the Mo vacancy on Mo/Si-terminated C11b MoSi2(110), ideal cut
functional: RPBE
remark: not checked against measurements; uses lower magnetic states in which it wasn't relaxed; this ideal face wouldn't be stable in equilibrium; may not be converged with the cell's size
effective formation energy (against the bulk, stoichiometric crystal at 300 °C): -0.01 eV